First-principles data

Within r2SCAN, KV8O14 (Pmc21) (remark: the magnetic order is undecided) is found to have a largest atomic moment of 1.01 μB, a magnetisation of 0.00 T, a size of the spin polarisation at Fermi level of 0.00 % and a lead of parallel spins over the best other order of -36 meV per magnetic atom. the Co-Pd compound Co2Pd3 (R-3m, No. 166) was studied in r2SCAN, where its largest atomic moment equals 2.21 μB, its magnetisation equals 0.86 T, its size of the spin polarisation at Fermi level equals 77 % and its lead of parallel spins over the best other order equals 10 meV per magnetic atom. Y3Ni6Al2 (Im-3m) was studied in r2SCAN, where its shear modulus equals 56 GPa and its Young's modulus equals 144 GPa. Within r2SCAN, Mg2Ag3Ga3 (Pmmm) is found to have a bulk modulus of 75 GPa.